Calculated properties

1. elemental phosphorus (space group Amm2, #38), (001) in-plane biaxial strain of +2%, no out-of-plane cell relaxation: r2SCAN+D3(BJ) mean nearest-neighbour distance 2.185 Å, smallest first-neighbour distance of phosphorus 2.149 Å, maximum distance from P to its first-shell neighbors 2.329 Å
2. Ga6PAs5 (space group P3m1): GGA-PBEsol (remark: doubtful) lattice thermal conductivity at 300 K, averaged over x, y and z 26.95 W/m·K, in-plane (⊥ c) lattice thermal conductivity at 300 K 30.05 W/m·K, κL along the c axis at 300 K 20.74 W/m·K, mean phonon thermal conductivity κph at 300 K, excluding phonon-isotope scattering 27.39 W/m·K
3. ScZnGaAl (space group Pmmm, #47): GGA-PBEsol cell volume per atom 16.3 Å³ per atom
4. Ba2Zn4AlGaGe2 (space group Amm2, #38), in the unit cell of Ba2Zn4AlGaSn2: PET-MAD-S 1.6 (machine-learned potential) (remark: without LO-TO splitting) highest-frequency Γ mode without LO–TO splitting 224 cm^-1
5. AgGaSeTe (space group I212121, #24): LDA calculated band-gap energy 0.16 eV
6. GeSi3 (space group P2/m): r²SCAN cell volume per atom 20.7 Å³ per atom
7. Ba2N2I (space group C2/c, #15): BEEF-vdW DOS near EF (about ±0.2 eV) 0.481 states/eV per atom
8. Sn3Ge2Si (space group P3m1): r2SCAN+rVV10 formation enthalpy 0.07 eV/atom
9. Pb7S2Se2Te3 (space group C2/m, #12): LDA formation enthalpy -0.48 eV/atom
10. Mg2ZnIn (space group Cmmm): r2SCAN+rVV10 cell volume per atom 20.0 Å³ per atom
11. Lu5C (space group R-3m, #166): r²SCAN formation enthalpy -0.23 eV/atom
12. La4Sn3PbO4 (space group I4mm, #107): GGA-PBEsol Γ-point frequency of the computational cell's topmost phonon branch 507.8 cm^-1, mixing energy relative to LaSnO and LaPbO in the P4/nmm structure 2.021 meV atom⁻¹
13. Pb4CGe3 (space group P-4m2, #115), (001) in-plane biaxial strain of +3%, no out-of-plane cell relaxation: LAK DOS near EF (about ±0.2 eV) 0.248 states/eV per atom
14. Mo2Si3C5 (space group R3m), -1% uniaxial strain along [0001]: r²SCAN length of lattice vector a 3.106 Å, c 40.52 Å, ρ 4.947 g/cm^3, mean nearest-neighbour distance 1.914 Å, smallest first-neighbour distance of silicon 1.874 Å, maximum distance from Si to its first-shell neighbors 1.934 Å
15. La2Au (space group P-3m1): HSE06 softest optical mode frequency at q = 0 (negative if unstable) 48.59 cm^-1
16. BaCdAsH (space group P4/nmm): GGA-PBEsol bulk modulus K 40 GPa